Computed values

LAK on r²SCAN geometries gives an O atom (bonded to 1 In, 2 Ga and 1 Zn at 1.92 to 2.23 Å) in amorphous InGaZnO₄ quenched at 270 K/ps (quenched sample no. 1, free of defects) (remark: such values missed their lab check; a learned potential made the glass) an oxygen-17 quadrupolar coupling C_Q of -2.38 MHz.